First-principles data

We ran rVV10 on V_Mo[0] (next to 6 S) in hexagonal WMo₃S₆Te₂ (P-6m2) (36 atoms per supercell) (remark: doubtful) and found that its net μ_spin per cell is 0.219 μ_B and its largest local spin magnetic moment μ_spin is 0.046 μ_B.
We ran HLE17 on Ba_La in double perovskite MgLa₂ZrO₆ (sublattice concentration 1/8) and found that its net μ_spin per cell is 1 μ_B and its largest local spin magnetic moment μ_spin is 0.310 μ_B.
We ran optPBE-vdW on V_Al[0] (site 1 of 3) in monoclinic Ga₅Al₃P₂As₆ (Pm) (32 atoms per supercell) (remark: doubtful: the moment doesn't fit the electron count, so bands are partly filled on this k-mesh) and found that its net μ_spin per cell is 0.667 μ_B and its largest local spin magnetic moment μ_spin is 0.177 μ_B.
We ran DFT (PBEsol) on Si_P (site 4 of 5) in monoclinic In₄Al₂NP₅ (Pm) (sublattice concentration 1/10) (remark: doubtful: the moment doesn't fit the electron count, so bands are partly filled on this k-mesh) and found that its net μ_spin per cell is 0.629 μ_B and its largest local spin magnetic moment μ_spin is 0.138 μ_B.
When Cd_Al (next to 1 Al and 3 Te) in monoclinic GaAl₂Te₃ (C2/m) (sublattice concentration 1/12) is calculated with HISS (remark: doubtful), the net μ_spin per cell is 1 μ_B.
When Hf substituting for Y (site 2 of 2) in Y2ZnO4 (C2/m) (1 in 8) is calculated with r2SCAN meta-GGA, the net μ_spin per cell is 1 μ_B and the largest local spin magnetic moment μ_spin is 0.055 μ_B.
We ran DFT (PBEsol) on Hᵢ[0] in trigonal RbK₃Na₂As₂ (P3m1) (32 atoms per supercell) (remark: doubtful) and found that its net μ_spin per cell is 0.497 μ_B and its largest local spin magnetic moment μ_spin is 0.057 μ_B.
We ran r2SCAN meta-GGA on V substituting for Ga in delafossite CuGaO2 (R-3m) (25% V) and found that its net μ_spin per cell is 2 μ_B, its largest local spin magnetic moment μ_spin is 1.853 μ_B and its median energy of optical excitations is 4.950 eV.
We ran DFT-LDA on K_Pb[0] in monoclinic K₂PbHfSe₄ (P2/m) (32 atoms per supercell) (remark: doubtful) and found that its net μ_spin per cell is 0.000 μ_B and its largest local spin magnetic moment μ_spin is 0.000 μ_B.
We ran r2SCAN meta-GGA on Hf_Nb in orthorhombic NbVO₅ (Pmn2₁) (25% Hf doping) and found that its net μ_spin per cell is 1 μ_B and its largest local spin magnetic moment μ_spin is 0.787 μ_B.
When Sb_Se (4-fold site) in monoclinic Ag₂SiSe₃ (P2₁/c) (sublattice concentration 1/12) is calculated with DFT (PBEsol), the net μ_spin per cell is 1 μ_B and the largest local spin magnetic moment μ_spin is 0.228 μ_B.
When Ba_Rb in tetragonal Rb₂MnBr₄ (I4/mmm) (sublattice concentration 1/8) is calculated with TASK (remark: doubtful), the net μ_spin per cell is 0.000 μ_B and the largest local spin magnetic moment μ_spin is 4.493 μ_B.
When Fe_Pd in tetragonal BaLa₂PdO₅ (P4/mbm) (sublattice concentration 1/4) is calculated with vdW-DF-cx+U, the net μ_spin per cell is 4 μ_B and the largest local spin magnetic moment μ_spin is 3.685 μ_B.
We ran DFT-LDA on Au_Mg in Sr-åkermanite (distrontium magnesium disilicate) (sublattice concentration 1/4) and found that its net μ_spin per cell is 1 μ_B and its largest local spin magnetic moment μ_spin is 0.451 μ_B.
When N_O (site 2 of 9) in triclinic US₂O₉ (P-1) (2.78% N doping) is calculated with TASK, the net μ_spin per cell is 0.990 μ_B and the largest local spin magnetic moment μ_spin is 0.566 μ_B.
We ran MVS on Sb_Cd (site 1 of 2) in orthorhombic MgCd₃Se₂Te₂ (Cmm2) (sublattice concentration 1/12) and found that its net μ_spin per cell is 1.016 μ_B and its largest local spin magnetic moment μ_spin is 0.284 μ_B.
When P_Mg (site 1 of 2) in β-magnesium molybdate (C2/m) (12.5% P doping) is calculated with r2SCAN meta-GGA, the net μ_spin per cell is 1 μ_B.
When W substituting for U in Ba2UCoO6 (Fm-3m) (1 in 4) is calculated with PBEsol+SOC, the net μ_spin per cell is 11.85 μ_B, the largest local spin magnetic moment μ_spin is 2.479 μ_B and the maximum absolute m_orb over all atomic sites is 0.241 μ_B.
We ran PBEsol+U on H_O (site 2 of 3) in monoclinic K₆Fe₂O₅ (Cm) (sublattice concentration 1/10) and found that its net μ_spin per cell is 1 μ_B and its largest local spin magnetic moment μ_spin is 3.567 μ_B.
When V_C[0] in rhombohedral K₂MgC₂O₆ (R-3m) (33 atoms per supercell) is calculated with GAM, the net μ_spin per cell is 4 μ_B and the largest local spin magnetic moment μ_spin is 1.235 μ_B.
We ran r2SCAN meta-GGA on Se_Br (next to 5 Cs and 1 Rb) in orthorhombic Cs₃RbBr₄ (Cmmm) (sublattice concentration 1/16) and found that its net μ_spin per cell is 1 μ_B.
When Fe substituting for V in LiVSe2 (R3m) (1 in 7) is calculated with r2SCAN meta-GGA (remark: doubtful), the net μ_spin per cell is 5 μ_B and the largest local spin magnetic moment μ_spin is 3.680 μ_B.
We ran r2SCAN meta-GGA on O substituting for P in a sheet of GeP (1 in 18) (remark: doubtful) and found that its net μ_spin per cell is 0.500 μ_B and its largest local spin magnetic moment μ_spin is 0.039 μ_B.
We ran DFT (PBEsol) on V_F[0] (6-fold site) in tetragonal Fr₃LuF₆ (I4/m) (30 atoms per supercell) (remark: doubtful) and found that its net μ_spin per cell is 0.111 μ_B and its largest local spin magnetic moment μ_spin is 0.003 μ_B.